Simulation summary

Calculations on a neutral Cu monovacancy in MgPdCuO$_4$ (Imma, orthorhombic) (calculated in a cell of 28 atoms) with PBEsol (remark: doubtful: the moment doesn't fit the electron count, so bands are partly filled on this k-mesh) yield a net spin moment of the cell of 1.312 μB and a largest spin moment on one atom of 0.551 μB.

With HSE06, we obtain for a Hf$_2$ZrNbN$_4$(11$\bar{2}$0) slab (P$\bar{6}$m2, hexagonal) (7.7-Å-thick slab) (remark: doubtful: it includes the strain energy of another functional's geometry) a surface energy of 2.44 J/m2.

Calculations on a Ta$_5$Mo$_4$Co(110) slab (P4/mmm, tetragonal) (9.0-Å-thick slab) with vdW-DF3-opt1 yield a work function of 4.82 eV.

With HSE06, we obtain for a La$_3$RhNi$_2$Sn$_3$(10$\bar{1}$0) slab (P$\bar{6}$2m, hexagonal) (19.2-Å-thick slab) a density of states within about 0.2 eV of the Fermi level of 0.305 states/eV per atom.